Relaxed structures from a DFT study of the step ZnEt2 → ZnEt* + Et* on bare Rh(111)

They can include metastable forms, forms that only their symmetry keeps from distorting, and reference structures, such as a clean host or a free molecule. Many lattices were held, and may come from another functional. Learned potentials proposed many of the starting structures, and made any amorphous part.

A slab (4 C, 10 H, 64 Rh and 1 Zn atoms), relaxed in r2SCAN+rVV10 with the first 32 atoms held:
79
Lattice="10.7142 0 0 -5.3571 9.2788 0 0 0 21" pbc="T T F"
Rh 0 1.546 4.75
Rh 2.679 1.546 4.75
Rh 5.357 1.546 4.75
Rh 8.036 1.546 4.75
Rh -1.339 3.866 4.75
Rh 1.339 3.866 4.75
Rh 4.018 3.866 4.75
Rh 6.696 3.866 4.75
Rh -2.679 6.186 4.75
Rh 0 6.186 4.75
Rh 2.679 6.186 4.75
Rh 5.357 6.186 4.75
Rh -4.018 8.506 4.75
Rh -1.339 8.506 4.75
Rh 1.339 8.506 4.75
Rh 4.018 8.506 4.75
Rh 1.339 0.773 6.937
Rh 4.018 0.773 6.937
Rh 6.696 0.773 6.937
Rh 9.375 0.773 6.937
Rh 0 3.093 6.937
Rh 2.679 3.093 6.937
Rh 5.357 3.093 6.937
Rh 8.036 3.093 6.937
Rh -1.339 5.413 6.937
Rh 1.339 5.413 6.937
Rh 4.018 5.413 6.937
Rh 6.696 5.413 6.937
Rh -2.679 7.732 6.937
Rh 0 7.732 6.937
Rh 2.679 7.732 6.937
Rh 5.357 7.732 6.937
Rh 2.679 0.009 9.097
Rh 5.352 0.008 9.101
Rh 8.024 0.003 9.097
Rh 10.705 0.004 9.096
Rh -1.343 2.327 9.085
Rh 1.34 2.325 9.095
Rh 4.013 2.332 9.096
Rh 6.687 2.323 9.095
Rh 0.002 4.644 9.101
Rh 2.685 4.637 9.112
Rh 5.342 4.633 9.109
Rh 8.022 4.643 9.1
Rh -1.344 6.965 9.097
Rh 1.341 6.953 9.094
Rh 4.012 6.959 9.095
Rh 6.684 6.956 9.098
Rh -0.009 1.551 11.252
Rh 2.664 1.551 11.25
Rh 5.329 1.563 11.26
Rh 8.053 1.562 11.254
Rh -1.349 3.873 11.258
Rh 1.318 3.87 11.254
Rh 6.698 3.871 11.264
Rh -2.685 6.195 11.255
Rh -0.017 6.195 11.257
Rh 2.659 6.202 11.258
Rh 5.356 6.196 11.254
Rh -4.024 8.512 11.257
Rh -1.351 8.509 11.266
Rh 1.326 8.5 11.284
Rh 4.01 8.518 11.259
Rh 4.008 3.882 11.401
Zn 6.695 0.769 13.318
C 3.939 3.984 13.48
H 3.085 5.979 13.721
H 3.031 3.441 13.768
H 4.809 3.403 13.809
H 4.863 5.94 13.765
C 3.955 5.384 14.047
H 7.126 3.489 14.607
H 8.621 2.599 14.845
H 3.925 5.362 15.147
C 6.829 1.396 15.171
C 7.599 2.712 15.219
H 5.809 1.504 15.557
H 7.324 0.614 15.758
H 7.665 3.103 16.243

A slab (4 C, 10 H, 64 Rh and 1 Zn atoms), relaxed in rev-vdW-DF2 with the first 32 atoms held:
79
Lattice="10.7142 0 0 -5.3571 9.2788 0 0 0 21" pbc="T T F"
Rh 0 1.546 4.75
Rh 2.679 1.546 4.75
Rh 5.357 1.546 4.75
Rh 8.036 1.546 4.75
Rh -1.339 3.866 4.75
Rh 1.339 3.866 4.75
Rh 4.018 3.866 4.75
Rh 6.696 3.866 4.75
Rh -2.679 6.186 4.75
Rh 0 6.186 4.75
Rh 2.679 6.186 4.75
Rh 5.357 6.186 4.75
Rh -4.018 8.506 4.75
Rh -1.339 8.506 4.75
Rh 1.339 8.506 4.75
Rh 4.018 8.506 4.75
Rh 1.339 0.773 6.937
Rh 4.018 0.773 6.937
Rh 6.696 0.773 6.937
Rh 9.375 0.773 6.937
Rh 0 3.093 6.937
Rh 2.679 3.093 6.937
Rh 5.357 3.093 6.937
Rh 8.036 3.093 6.937
Rh -1.339 5.413 6.937
Rh 1.339 5.413 6.937
Rh 4.018 5.413 6.937
Rh 6.696 5.413 6.937
Rh -2.679 7.732 6.937
Rh 0 7.732 6.937
Rh 2.679 7.732 6.937
Rh 5.357 7.732 6.937
Rh 2.678 0.008 9.109
Rh 5.35 0.008 9.112
Rh 8.025 0.003 9.108
Rh 10.706 0.004 9.107
Rh -1.344 2.326 9.097
Rh 1.339 2.325 9.104
Rh 4.013 2.333 9.111
Rh 6.687 2.323 9.105
Rh 0.001 4.644 9.112
Rh 2.684 4.638 9.122
Rh 5.341 4.634 9.119
Rh 8.023 4.643 9.11
Rh -1.345 6.966 9.109
Rh 1.338 6.955 9.103
Rh 4.011 6.96 9.105
Rh 6.686 6.958 9.109
Rh -0.006 1.551 11.268
Rh 2.666 1.551 11.267
Rh 5.336 1.56 11.279
Rh 8.048 1.561 11.272
Rh -1.347 3.873 11.274
Rh 1.322 3.869 11.27
Rh 6.695 3.871 11.278
Rh -2.683 6.193 11.274
Rh -0.013 6.193 11.276
Rh 2.664 6.202 11.273
Rh 5.354 6.195 11.27
Rh -4.022 8.51 11.276
Rh -1.35 8.509 11.285
Rh 1.329 8.5 11.295
Rh 4.013 8.518 11.278
Rh 4.008 3.883 11.423
Zn 6.717 0.758 13.37
C 3.934 3.922 13.52
H 4.808 3.321 13.825
H 3.017 3.365 13.781
H 3.079 5.914 13.843
H 4.867 5.869 13.888
C 3.952 5.301 14.146
H 7.036 3.449 14.855
H 8.578 2.596 15.042
C 6.822 1.301 15.268
H 3.92 5.221 15.253
C 7.541 2.642 15.414
H 5.786 1.342 15.644
H 7.345 0.492 15.804
H 7.586 2.958 16.473

A slab (4 C, 10 H, 64 Rh and 1 Zn atoms), relaxed in PBEsol with the first 32 atoms held:
79
Lattice="10.7142 0 0 -5.3571 9.2788 0 0 0 21" pbc="T T F"
Rh 0 1.546 4.75
Rh 2.679 1.546 4.75
Rh 5.357 1.546 4.75
Rh 8.036 1.546 4.75
Rh -1.339 3.866 4.75
Rh 1.339 3.866 4.75
Rh 4.018 3.866 4.75
Rh 6.696 3.866 4.75
Rh -2.679 6.186 4.75
Rh 0 6.186 4.75
Rh 2.679 6.186 4.75
Rh 5.357 6.186 4.75
Rh -4.018 8.506 4.75
Rh -1.339 8.506 4.75
Rh 1.339 8.506 4.75
Rh 4.018 8.506 4.75
Rh 1.339 0.773 6.937
Rh 4.018 0.773 6.937
Rh 6.696 0.773 6.937
Rh 9.375 0.773 6.937
Rh 0 3.093 6.937
Rh 2.679 3.093 6.937
Rh 5.357 3.093 6.937
Rh 8.036 3.093 6.937
Rh -1.339 5.413 6.937
Rh 1.339 5.413 6.937
Rh 4.018 5.413 6.937
Rh 6.696 5.413 6.937
Rh -2.679 7.732 6.937
Rh 0 7.732 6.937
Rh 2.679 7.732 6.937
Rh 5.357 7.732 6.937
Rh 2.678 0.01 9.075
Rh 5.352 0.008 9.081
Rh 8.024 0.004 9.077
Rh 10.704 0.004 9.074
Rh 1.336 2.325 9.072
Rh 4.01 2.333 9.078
Rh 6.684 2.324 9.079
Rh 9.367 2.326 9.069
Rh -0.002 4.645 9.078
Rh 2.681 4.638 9.093
Rh 5.341 4.636 9.087
Rh 8.02 4.642 9.08
Rh -1.343 6.967 9.075
Rh 1.346 6.952 9.09
Rh 4.008 6.959 9.084
Rh 6.685 6.958 9.073
Rh -0.012 1.549 11.209
Rh 2.663 1.549 11.207
Rh 5.331 1.565 11.226
Rh 8.041 1.562 11.223
Rh -1.355 3.873 11.212
Rh 1.3 3.859 11.203
Rh 6.692 3.873 11.225
Rh -2.685 6.197 11.211
Rh -0.031 6.194 11.212
Rh 5.373 6.205 11.201
Rh -4.024 8.515 11.212
Rh -1.353 8.513 11.221
Rh 1.321 8.508 11.227
Rh 4.014 8.527 11.212
Rh 3.994 3.891 11.326
Rh 2.663 6.197 11.261
H 2.473 6.053 13.175
Zn 6.692 0.786 13.285
C 3.692 4.176 13.359
H 2.898 3.467 13.657
C 3.364 5.59 13.747
H 4.226 6.277 13.676
H 4.653 3.842 13.791
H 2.953 5.661 14.777
C 6.718 0.851 15.239
H 8.61 1.925 15.482
H 7.184 2.977 15.473
H 5.661 0.918 15.553
H 1.737 9.143 15.565
C 7.555 1.99 15.798
H 7.547 1.991 16.905
